First-principles data

With DFT-LDA, we obtain for InGaAl2N4 (P-42m) (+1.6% uniaxial strain along [001], other dimensions held) a mean electron effective mass of 0.21 m_e.
Calculations on Li2MnN2 (P-3m1) (+0.75% uniaxial strain along [1-100]) with DFT (PBEsol) yield a volume of 8 Å³/atom.
With MACE-MPA-0 (machine-learned potential), we obtain for PtIrSi (F-43m) a formation energy of -0.7 eV/atom.
Calculations on arsenopyrite (FeAsS) (+2% biaxial strain in the (100) plane) with DFT (PBEsol) yield a longest distance from As to its first shell of neighbours of 2.424 Å and a strain normal to the (100) plane of -0.621 %.